Within HSE06, interstitial Si in β-Si3N4 (P63/m) (charge -1, spin 1/2, about Cs symmetry, nucleus: N with 4 Si at 1.80 to 2.08 Å, 2.08 Å from the atom with the most spin) is found to have a smallest-magnitude principal value of the ¹⁴N hyperfine tensor of 0.51 MHz, a ¹⁴N principal hyperfine coupling constant (middle by magnitude) of -1.78 MHz, a ¹⁴N hyperfine A-tensor eigenvalue with the largest absolute value of -1.93 MHz and a core-polarization contribution to the ¹⁴N isotropic hyperfine coupling constant of -0.22 MHz.